Computed values

r²SCAN run on Cd5Zn5S8Se2 in #8, neutral S vacancy defect (site 4 of 8), 40-atom cell, from the pure elements finished: formation energy E_f = 2.89 eV
r²SCAN run on Ba4AsSe2 in P21/m, neutral As vacancy, 28-atom cell, from the pure elements finished: formation energy E_f = 3.86 eV
GGA-PBEsol run on Na2SiTeO6 in #146, neutral Si on the Te site, 40-atom cell, from the pure elements finished: formation energy E_f = -0.94 eV
r²SCAN run on Mg3Pt3Al2 in #193, neutral Mg on the Pt site, 32-atom cell, from the pure elements finished: formation energy E_f = 2.02 eV